Simulation summary

r²SCAN with HSE06 band edges predicts that an interstitial C atom in hafnon (HfSiO<sub>4</sub>) (remark: further charges may be stable) has a (0/-1) charge transition level above the VBM of 4.07 eV, a (0/-1) charge transition level below the CBM of 3.18 eV, a (-1/-2) charge transition level above the VBM of 4.67 eV and a (-1/-2) charge transition level below the CBM of 2.57 eV.
DFT-HSE06 predicts that a Na substitutional on Ag in monoclinic Ag<sub>2</sub>SO<sub>3</sub> in P2<sub>1</sub>/c (Wyck. 4e, frac. coords [0.07, 0.02, 0.2]) (remark: further charges may be stable) has a (0/-2) charge transition level above the VBM of 3.06 eV and a (0/-2) charge transition level below the CBM of 0.45 eV.
DFT-HSE06 gives a C substitutional on As in chalcopyrite MgSiAs<sub>2</sub> (remark: further charges may be stable) a (0/-1) charge transition level above the VBM of 0.14 eV and a (0/-1) charge transition level below the CBM of 1.67 eV.
DFT-r2SCAN gives a defect pair of a P substitutional on Si and a P substitutional on Si in sinoite (Si<sub>2</sub>N<sub>2</sub>O) (remark: some electrons of P_Si–P_Si(-4) may be the host's own; P_Si–P_Si(-4) may not be converged) a (-2/-4) charge transition level above the VBM of 5.60 eV.
r²SCAN with HSE06 band edges gives Rb vacancy in RbZn4(BO3)3 in P2/c (remark: further charges may be stable) a (0/-1) charge transition level above the VBM of 1.26 eV and a (0/-1) charge transition level below the CBM of 3.50 eV.
DFT-HSE06 gives a Sn substitutional on As in monoclinic As<sub>2</sub>Se<sub>2</sub>S in C2/m (4i position, fractional coordinates 0.11, 0, 0.42) a (+1/-1) charge transition level above the VBM of 0.34 eV and a (+1/-1) charge transition level below the CBM of 0.77 eV.
r²SCAN+rVV10 with HSE06 band edges predicts that a Hf substitutional on W in tungstenite (WS<sub>2</sub>) in P6<sub>3</sub>/mmc has a (0/-1) charge transition level above the VBM of 0.34 eV, a (0/-1) charge transition level below the CBM of 1.24 eV, a (-1/-2) charge transition level above the VBM of 0.82 eV and a (-1/-2) charge transition level below the CBM of 0.76 eV.
DFT-HSE06 gives Tm on Li's site in Li2GeF6 in P42/mnm (remark: 4f levels left out) a (+2/0) charge transition level above the VBM of 5.67 eV, a (+2/0) charge transition level below the CBM of 3.14 eV, a (0/-2) charge transition level above the VBM of 7.14 eV and a (0/-2) charge transition level below the CBM of 1.67 eV.